DFT results

HSE06 run on In2NP in P3m1, (11-20) surface, 7.8 Å film finished: valence band maximum below the vacuum level = 5.64 eV
GGA-PBE run on 3C-SiC, (110) slab, 9.2 Å thick hydrogen-passivated film finished: valence band maximum below the vacuum level = 5.10 eV
GGA-PBEsol run on ZnSnO3 in C2/m, (100) surface, 6.3 Å film finished: valence band maximum below the vacuum level = 6.24 eV
HSE06@PBE run on Bi3SbTe6, atomically thin sheet finished: valence band maximum below the vacuum level = 5.51 eV
GGA-PBE run on ordered AlP0.25As0.25Sb0.5 in R3m, #160, (11-20) slab, thickness t = 10.5 Å finished: valence band maximum below the vacuum level = 4.98 eV
GGA-PBE run on AlIn4GaSe6, sheet (remark: doubtful) finished: valence band maximum below the vacuum level = 5.87 eV
r2SCAN+D3(BJ) run on wurtzite CdO in P63mc, (11-20) surface, 7.3 Å film finished: valence band maximum below the vacuum level = 6.11 eV
r2SCAN+rVV10 run on Mo3S4SeTe in Cm, #8, atomically thin sheet, layer count 3 (remark: doubtful) finished: valence band maximum below the vacuum level = 4.41 eV